Computed values

| compound | case | functional | remark | non-dissociative adsorption energy (negative if bound) [eV] |
|---|---|---|---|---|
| clean Cu(111) | (cyclopentadienyl)tris(dimethylamido)hafnium adsorbed on a full inhibitor layer of butylphosphonic acid (bound by BuPO3H2 → PC4H10O3* + ½ H2; 5.4 per nm²), less one molecule per cell,, 1.48 nm² cell | r²SCAN+rVV10 | not checked against measurements; the reference layer relaxed to a lower form | -0.59 |
| clean Ru(0001) | 1,2-ethanedithiol adsorbed, 1.01 nm² cell | r²SCAN+rVV10 | - | -2.97 |
| a-Al2O3 (7.2 OH/nm²) | dicarbonyl(methylcyclopentadienyl)(nitrosyl)molybdenum adsorbed on a full inhibitor layer of acetylacetone (enol) (bound by Hacac + OH* → C5H7O2* + H2O; 3.6 per nm²), 1.11 nm² cell | rev-vdW-DF2//r²SCAN+rVV10 | not checked against measurements; one patch of a glass that a learned potential made; the slab has a lower form | -0.54 |
| bare TiN(100) | H2O adsorbed on a full inhibitor layer of pyridine (bound by pyridine → C5H4N* + ½ H2; 4.5 per nm²), 1.78 nm² cell | rev-vdW-DF2//r²SCAN+rVV10 | r2SCAN+rVV10 missed its lab check on layers' densities and losses | -0.84 |
| clean W(110) | MoCl5 adsorbed on a full inhibitor layer of ethanethiol (bound by EtSH → C2H5S* + ½ H2; 6.1 per nm²), less one molecule per cell,, 1.48 nm² cell | r²SCAN+rVV10 | not checked against measurements; the inhibitors move aside, over an unknown barrier | -4.37 |
| amorphous SiO2 with 4.1 OH per nm² | bis(cyclopentadienyl)cobalt adsorbed, 1.45 nm² cell | optB88-vdW//r²SCAN+rVV10 | not checked against measurements; one patch of a glass that a learned potential made; the slab has a lower form | -1.08 |
| β-Si3N4(0001) slab carrying 6.0 OH and 6.0 NH surface groups per nm² | tetrakis(dimethylamido)molybdenum adsorbed, 1.50 nm² cell | rev-vdW-DF2//r²SCAN+rVV10 | not checked against measurements; the slab has a lower form | -0.80 |
| clean Mo(110) | MoO2Cl2 adsorbed on a full inhibitor layer of benzaldehyde (bound by benzaldehyde → C7H5O* + ½ H2; 2.0 per nm²), less one molecule per cell,, 1.54 nm² cell | rev-vdW-DF2//r²SCAN+rVV10 | not checked against measurements | -4.43 |
| a-HfO2 (6.7 OH/nm²) | tricarbonyl(trimethylenemethane)ruthenium adsorbed on a full inhibitor layer of aniline (bound by aniline + OH* → C6H6N* + H2O; 4.2 per nm²), 1.19 nm² cell | r²SCAN+rVV10 | not checked against measurements; one patch of a glass that a learned potential made | -0.49 |